When sulvanite-type Cu3TaS4 is calculated with r²SCAN, the energy of formation is -0.72 eV per atom. When Ca2Rh2Sb (C2/c) is calculated with r2SCAN+rVV10, the energy of formation is -0.75 eV per atom. When PdGe2 (Pnnm) is calculated with r²SCAN, the energy of formation is -0.18 eV per atom. When triclinic Y11RhF36 (No. 1) is calculated with PBE0, the energy of formation is -4.05 eV per atom. We ran HSE06 on Ba3Ga2O6 (I4/mmm) and found that its energy of formation is -2.36 eV per atom. We ran r²SCAN on AlCr2O6 (P321) and found that its energy of formation is -2.29 eV per atom. We ran r²SCAN on orthorhombic LaIrIn2 (No. 63) and found that its energy of formation is -0.70 eV per atom. We ran HSE06 on orthorhombic Ba16Cu32O31S (No. 44) and found that its energy of formation is -1.41 eV per atom. When rhombohedral As3Te4 (No. 166) is calculated with LDA, the energy of formation is 0.03 eV per atom. We ran r²SCAN on monoclinic Mn3Pt7 (No. 12) and found that its energy of formation is -0.55 eV per atom. When monoclinic CaV3O8 (No. 12) is calculated with r2SCAN+U, the energy of formation is -2.62 eV per atom. When HfTiRh2 (P4/mmm) is calculated with r²SCAN, the energy of formation is -0.83 eV per atom. When Sr24AlSb8O3(BO3)7 (P-6m2) is calculated with r2SCANh, the energy of formation is -2.59 eV per atom. We ran r2SCAN+rVV10 on orthorhombic CdZn2Te3 (No. 44) and found that its energy of formation is -0.52 eV per atom. We ran r²SCAN on hexagonal Ti5Ga3O (No. 193) and found that its energy of formation is -1.07 eV per atom. We ran r²SCAN on monoclinic KMgAsO4 (No. 7) (non-spin-polarized) and found that its energy of formation is -2.12 eV per atom. When rhombohedral Sc3TiN4 (No. 166) is calculated with r2SCAN+rVV10, the energy of formation is -2.21 eV per atom. We ran r²SCAN on Fe2CuGe2 (Pmma) and found that its energy of formation is 0.01 eV per atom. When Pt6ZnIn (Fm-3m) is calculated with r²SCAN, the energy of formation is -0.38 eV per atom. We ran r2SCAN+U on NpTi2O6 (C2/m) and found that its energy of formation is -3.48 eV per atom. When orthorhombic Dy3GaO6 (No. 36) is calculated with r2SCAN+rVV10, the energy of formation is -3.55 eV per atom. When half-Heusler TiNiSn is calculated with r2SCAN+rVV10, the energy of formation is -0.59 eV per atom. We ran r2SCAN+rVV10 on orthorhombic TiCu3Ag (No. 62) (non-spin-polarized) and found that its energy of formation is 0.01 eV per atom. When tetragonal MnPd5Ge (No. 123) is calculated with r²SCAN, the energy of formation is -0.44 eV per atom.